[DD-RSH-CAM] 2H-tungsten(IV) sulfide, Ru-for-W substitution (remark: less sure for a partly filled d or f shell): charge-state transition level (0/+) referenced to the VBM = 0.35 eV, charge-state transition level (0/+) under the CBM = 1.26 eV
[DD-r2SCAN] hafnium(IV) oxide [Pca2_1], defect pair of an Al-for-Hf substitution and a F-for-O substitution, most stable geometry for each charge state (remark: its two charges lie on unlike sites or axes; not checked against measurements): charge-state transition level (2-/0) referenced to the VBM = 6.03 eV, shift per unit pressure of the (0/-2) defect level measured from the valence band edge, ET − EV = -1 meV/GPa, pressure dependence of the (0/-2) level depth below EC, d(EC − ET)/dP = 12 meV/GPa
[G₀W₀@r2SCAN + r2SCAN relaxation energies] rhombohedral aluminium trifluoride, S-for-F substitution (remark: the host's gap may be too narrow; not converged with the cell's size; not checked against measurements): charge-state transition level (0/+) referenced to the VBM = 5.55 eV, charge-state transition level (-/0) referenced to the VBM = 8.46 eV
[HSE] cadmoselite (cadmium(II) selenide), B-for-Se substitution (remark: spin-orbit coupling matters here, and is left out): charge-state transition level (0/3+) referenced to the VBM = 1.01 eV, charge-state transition level (0/3+) under the CBM = 0.57 eV, charge-state transition level (-/0) referenced to the VBM = 1.17 eV, charge-state transition level (-/0) under the CBM = 0.42 eV
[HISS] elemental silicon-I, defect pair of a Si vacancy and a Cl interstitial, N↑ − N↓ equivalent to 1 μB at q = +2 and 0 μB at q = +1 (remark: may be a broken-symmetry spin state; this method missed its lab check): charge-state transition level (+/2+) referenced to the VBM = 0.27 eV, charge-state transition level (+/2+) under the CBM = 1.15 eV
[HSE] ordered Hf0.5Zr0.5O2 [Pc], Cu-for-Hf substitution, N↑ − N↓ equivalent to 1 μB at q = -2 and 0 μB at q = -3: charge-state transition level (3-/2-) referenced to the VBM = 3.96 eV, charge-state transition level (3-/2-) under the CBM = 1.66 eV
[HSE] Co adatom on a freestanding 2H-WSe2 monolayer (remark: the carrier is lower when delocalised; such values missed their lab check): charge-state transition level (-/0) referenced to the VBM = 2.39 eV, charge-state transition level (-/0) under the CBM = -0.31 eV, ε(0/-1) − E_vac = -3.09 eV
[r2SCAN with HSE06 band edges] ordered Sc0.125Al0.875N [Cm], C interstitial, ordered alloy (remark: a lower state may be missing; the host's gap may be too narrow): charge-state transition level (2-/-) referenced to the VBM = 4.15 eV, charge-state transition level (2-/-) under the CBM = 1.19 eV
[PBEsol on r2SCAN geometries] interstitial Ga in amorphous AlN, most stable site in each amorphous cell, cell-averaged (remark: not checked against measurements; a learned potential made the glass; charge or spin leaves the guest in some cells): charge-state transition level (0/+) referenced to the VBM = 1.99 eV
[DD-r2SCAN] β-trisilicon tetranitride [P6_3/m], Pd-for-Si substitution, N↑ − N↓ equivalent to 2 μB at q = 0 and 3 μB at q = -1 (remark: the spin is unsure): charge-state transition level (-/0) referenced to the VBM = 1.72 eV, charge-state transition level (-/0) under the CBM = 5.23 eV
[r²SCAN] MgO [Fm-3m], Pb on Mg's site, in its lowest form at each charge (remark: not checked against measurements): charge-state transition level (+/2+) referenced to the VBM = 2.11 eV, shift per unit pressure of the (+2/+1) defect level measured from the valence band edge, ET − EV = 15 meV/GPa, pressure dependence of the (+2/+1) level depth below EC, d(EC − ET)/dP = 46 meV/GPa
[DD-RSH-CAM] tungstia [P2_1/c], Ga-for-W substitution: charge-state transition level (+/2+) referenced to the VBM = 1.97 eV, charge-state transition level (+/2+) under the CBM = 1.90 eV, charge-state transition level (0/+) referenced to the VBM = 2.23 eV, charge-state transition level (0/+) under the CBM = 1.64 eV
[HSE] ordered Ga0.125Al0.875N [Cm], Fe-for-Ga substitution, ordered alloy (remark: less sure for a partly filled d or f shell; the host's gap may be too narrow; this method missed its lab check): charge-state transition level (0/+) referenced to the VBM = 0.35 eV, charge-state transition level (0/+) under the CBM = 4.88 eV, charge-state transition level (-/0) referenced to the VBM = 3.29 eV, charge-state transition level (-/0) under the CBM = 1.94 eV
[r2SCAN with HSE06 band edges] polar orthorhombic zirconium(IV) oxide, Ti-for-Zr substitution (remark: less sure for a partly filled d or f shell; the host's gap may be too narrow; this method missed its lab check): charge-state transition level (-/0) referenced to the VBM = 4.02 eV, charge-state transition level (-/0) under the CBM = 1.48 eV, charge-state transition level (2-/-) referenced to the VBM = 4.84 eV, charge-state transition level (2-/-) under the CBM = 0.66 eV
[r2SCAN+rVV10] C substituting for S in free-standing monolayer 1T-HfS2 (remark: the same atoms are lower as another defect; such values missed their lab check): charge-state transition level (0/+) referenced to the VBM = 0.51 eV, charge-state transition level (0/+) under the CBM = 1.11 eV, ε(+1/0) − E_vac = -6.20 eV, charge-state transition level (2-/0) referenced to the VBM = 0.92 eV, charge-state transition level (2-/0) under the CBM = 0.71 eV, ε(0/-2) − E_vac = -5.79 eV
[HSE] N_O in amorphous In-Ga-Zn-O (In:Ga:Zn = 2:2:1), O site, original bond lengths 1.84 Å (Ga), 2.02 Å (Zn), 2.09 Å (In) (remark: a learned potential made the glass; not checked against measurements, and a related check on crystals missed; one site in one model): charge-state transition level (-/+) referenced to the VBM = 1.84 eV
[r2SCAN with HSE06 band edges] A-type lanthanum sesquioxide, Mo-for-La substitution (remark: less sure for a partly filled d or f shell; r2SCAN misplaces the host's 4f levels; a charge may not be stable; the host's gap may be too narrow): charge-state transition level (3-/2-) referenced to the VBM = 5.14 eV, charge-state transition level (3-/2-) under the CBM = 0.14 eV
[HSE] ordered PbZr0.5Ti0.5O3 [R3m], S-for-O substitution, occupying the 9b position, with site-to-neighbor distances to 1 Ti and 1 Zr averaging 2.05 Å (remark: an unsure finite-size correction; the host's gap is unsure): charge-state transition level (0/6+) referenced to the VBM = 1.27 eV, charge-state transition level (0/6+) under the CBM = 2.66 eV
[DD-RSH-CAM] h-boron nitride [P6_3/mmc], Sn-for-B substitution (remark: this method missed its lab check): charge-state transition level (0/+) referenced to the VBM = 3.20 eV, charge-state transition level (0/+) under the CBM = 3.53 eV, charge-state transition level (-/0) referenced to the VBM = 3.56 eV, charge-state transition level (-/0) under the CBM = 3.17 eV
[HSE] Br on Se's site in free-standing monolayer 1T-HfSe2 (remark: a shallow level, mostly set by the cell's size; depends on the cell's size; such values missed their lab check): charge-state transition level (0/+) referenced to the VBM = 1.13 eV, charge-state transition level (0/+) under the CBM = 0.23 eV, ε(+1/0) − E_vac = -5.01 eV
[r²SCAN] calcium difluoride [Fm-3m], Ca vacancy, most stable geometry for each charge state (remark: not checked against measurements): charge-state transition level (2-/-) referenced to the VBM = 0.88 eV, shift per unit pressure of the (-1/-2) defect level measured from the valence band edge, ET − EV = 45 meV/GPa, pressure dependence of the (-1/-2) level depth below EC, d(EC − ET)/dP = 22 meV/GPa
[rev-vdW-DF2] P_Te point defect in suspended monolayer 2H-WTe2 (remark: such values missed their lab check): charge-state transition level (0/+) referenced to the VBM = -0.21 eV, charge-state transition level (0/+) under the CBM = 1.31 eV, ε(+1/0) − E_vac = -5.11 eV, charge-state transition level (-/0) referenced to the VBM = 0.36 eV, charge-state transition level (-/0) under the CBM = 0.73 eV, ε(0/-1) − E_vac = -4.53 eV
[G₀W₀@r2SCAN + r2SCAN relaxation energies] sinoite (disilicon dinitride oxide), As-for-N substitution (remark: the host's gap may be too narrow; not converged with the cell's size; not checked against measurements): charge-state transition level (0/+) referenced to the VBM = 1.25 eV
[r²SCAN] interstitial Mg solute atom in hydrogen-containing amorphous silicon nitride (SiN:H, 20% H), most stable site in each amorphous cell, cell-averaged (remark: not checked against measurements; the glass is a bond-switching model; the guest binds to a flaw of the glass in some cells; a charge between them is left out, as it didn't stay on the guest): charge-state transition level (0/2+) referenced to the VBM = 1.55 eV
[r²SCAN] O interstitial in amorphous In-Ga-O (In:Ga = 2:1), site hosting a peroxide anion at net defect charge 0, cation–O distances 1.86 Å (Ga) and 2.17 Å (In) for one atom, 2.22 and 2.52 Å (both In) for the other (remark: a learned potential made the glass; not checked against measurements, and a related check on crystals missed; one site in one model; includes a lasting rearrangement of the glass): charge-state transition level (2-/0) referenced to the VBM = 0.54 eV
[r2SCAN+rVV10] oxygen adatom on free-standing single-layer 1T-SnS2 (remark: the same atoms are lower as another defect; such values missed their lab check): charge-state transition level (0/2+) referenced to the VBM = -0.02 eV, charge-state transition level (0/2+) under the CBM = 1.98 eV, ε(+2/0) − E_vac = -7.14 eV
[PBEsol on r2SCAN geometries] interstitial Mo in amorphous GeO2, most stable site in each amorphous cell, cell-averaged (remark: not checked against measurements; a learned potential made the glass): charge-state transition level (2+/3+) referenced to the VBM = 1.03 eV, charge-state transition level (+/2+) referenced to the VBM = 1.53 eV, charge-state transition level (0/+) referenced to the VBM = 2.96 eV
[DD-r2SCAN] wurtzite aluminium nitride [P6_3mc], defect pair of a B-for-Al substitution and a N self-interstitial, most stable geometry for each charge state (remark: the spin is unsure; not checked against measurements): charge-state transition level (0/+) referenced to the VBM = 2.14 eV, shift per unit pressure of the (+1/0) defect level measured from the valence band edge, ET − EV = -7 meV/GPa, pressure dependence of the (+1/0) level depth below EC, d(EC − ET)/dP = 51 meV/GPa
[r2SCAN+rVV10 + spin-orbit coupling] Ti interstitial embedded within the layer of free-standing monolayer InSe (remark: such values missed their lab check): charge-state transition level (+/2+) referenced to the VBM = 0.02 eV, charge-state transition level (+/2+) under the CBM = 2.03 eV, ε(+2/+1) − E_vac = -6.22 eV
[HSE] rutile magnesium difluoride [P4_2/mnm], P interstitial (remark: a lower state may be missing; the host's gap may be too narrow; this method missed its lab check): charge-state transition level (2+/3+) referenced to the VBM = 3.99 eV, charge-state transition level (2+/3+) under the CBM = 5.47 eV, charge-state transition level (+/2+) referenced to the VBM = 4.62 eV, charge-state transition level (+/2+) under the CBM = 4.85 eV, charge-state transition level (0/+) referenced to the VBM = 5.99 eV, charge-state transition level (0/+) under the CBM = 3.48 eV
[r²SCAN] an extra La atom in phosphosilicate glass with one P to eight Si, mean over cells' lowest sites (remark: not checked against measurements; the glass is a bond-switching model): charge-state transition level (+/3+) referenced to the VBM = 2.02 eV, charge-state transition level (0/+) referenced to the VBM = 4.04 eV
[HSE] corundum-type gallium sesquioxide, As-for-O substitution (remark: a charge may not be stable; the host's gap may be too narrow; not checked against measurements): charge-state transition level (4+/5+) referenced to the VBM = 2.38 eV, charge-state transition level (4+/5+) under the CBM = 2.25 eV, charge-state transition level (3+/4+) referenced to the VBM = 2.60 eV, charge-state transition level (3+/4+) under the CBM = 2.03 eV